{"compound": "the transition state of the gas-phase protolysis Rh(EtCp)(chd) + PH3 → Rh(PH2)(chd) + EtCpH", "system": "singlet path; EtCpH: 1-ethylcyclopentadiene, chd: 1,3-cyclohexadiene", "method": "ωB97X-D3(BJ)", "distance between the H and C atoms of the bond being made [Å]": 1.38, "Mayer bond index for the forming H-C bond": 0.45}
{"compound": "transition state of the gas-phase protolysis Ru(CH3)Cp(CO)2 + HCOOH → Ru(HCOO)(CH3)(CO)2 + CpH", "system": "reaction path with 2S+1 = 1", "method": "ωB97X-V", "distance between the H and C atoms of the bond being made [Å]": 1.60, "Mayer bond index for the forming H-C bond": 0.32}
{"compound": "post-reaction complex of the gas-phase protolysis AlH(CH3)2 + H2O2 → AlH(CH3)(OOH) + CH4", "system": "S = 0", "method": "ωB97X-D3(BJ)", "H–C separation for the bond created by the reaction [Å]": 1.10, "Mayer bond order of the H–C bond formed in the reaction": 0.97}
{"compound": "transition state of the gas-phase protolysis Ti(CH3)2Cp2 + HI → Ti(CH3)2CpI + CpH", "system": "singlet pathway, elementary step 1 of 2", "method": "ωB97X-D3(BJ)", "H–C separation for the bond created by the reaction [Å]": 1.26, "Mayer bond order of the H–C bond formed in the reaction": 0.52}
{"compound": "gas-phase adduct of Al(CH3)(OH)2 with H2O preceding protonolysis to Al(OH)3 and CH4", "system": "S = 0", "method": "ωB97X-D3(BJ)", "H–C separation for the bond created by the reaction [Å]": 3.84, "Mayer bond order of the H–C bond formed in the reaction": 0.00}
{"compound": "gas-phase adduct of Sn(CH3)(OH)3 with H2O preceding protonolysis to Sn(OH)4 and CH4", "system": "S = 0", "method": "ωB97X-D3(BJ)", "H–C separation for the bond created by the reaction [Å]": 3.67, "Mayer bond order of the H–C bond formed in the reaction": 0.00}
{"compound": "product complex of the gas-phase protolysis Sc(Me-amd)Cp2 + HCl → Sc(Me-amd)CpCl + CpH", "system": "singlet; Me-amd: N,N'-dimethylacetamidinate", "method": "ωB97X-D3(BJ)", "H–C separation for the bond created by the reaction [Å]": 1.10, "Mayer bond order of the H–C bond formed in the reaction": 0.90}
{"compound": "transition state for conversion of B(CH3)2(OH) and H2O into B(CH3)(OH)2 and CH4 by homogeneous vapor-phase protonolysis", "system": "reaction path with 2S+1 = 1", "method": "ωB97X-D3(BJ)", "distance between the H and C atoms of the bond being made [Å]": 1.40, "Mayer bond index for the forming H-C bond": 0.39}
{"compound": "transition state for conversion of Si(CH3)4 and CH3OH into Si(CH3)3(OCH3) and CH4 by homogeneous vapor-phase protonolysis", "system": "reaction path with 2S+1 = 1", "method": "ωB97X-D3(BJ)", "distance between the H and C atoms of the bond being made [Å]": 1.55, "Mayer bond index for the forming H-C bond": 0.30}
{"compound": "gas-phase adduct of Ta(CH3)3Cl2 with CH3OH preceding protonolysis to Ta(CH3O)(CH3)2Cl2 and CH4", "system": "S = 0", "method": "ωB97X-D3(BJ)", "H–C separation for the bond created by the reaction [Å]": 2.30, "Mayer bond order of the H–C bond formed in the reaction": 0.00}
{"compound": "product complex of the gas-phase protonolysis Co(CH2CHCH2)(CO)3 + CH3CH(CH3)OH → Co(CH3CH(CH3)O)(CO)3 + CH3CHCH2", "system": "S = 0", "method": "ωB97X-V", "H–C separation for the bond created by the reaction [Å]": 1.10, "Mayer bond order of the H–C bond formed in the reaction": 0.95}
{"compound": "entrance-channel complex of gas-phase protonolysis, AlH(CH3)2 + (CH3)2NNH2 → AlH(CH3N(CH3)NH)(CH3) + CH4", "system": "S = 0", "method": "ωB97X-D3(BJ)", "H–C separation for the bond created by the reaction [Å]": 2.90, "Mayer bond order of the H–C bond formed in the reaction": 0.00}
{"compound": "the transition state of the gas-phase protolysis Ru(CH2CHCH2)2(cod) + HCl → Ru(CH2CHCH2)(cod)Cl + CH3CHCH2", "system": "singlet path, step 1 of 2; cod: 1,5-cyclooctadiene", "method": "ωB97X-D3(BJ)", "H–C separation for the bond created by the reaction [Å]": 1.35, "Mayer bond order of the H–C bond formed in the reaction": 0.42}
{"compound": "the product complex of the gas-phase protolysis Rh(CH2CHCH2)(CO)2 + HBr → RhBr(CO)2 + CH3CHCH2", "system": "singlet", "method": "ωB97X-D3(BJ)", "H–C separation for the bond created by the reaction [Å]": 1.10, "Mayer bond order of the H–C bond formed in the reaction": 0.96}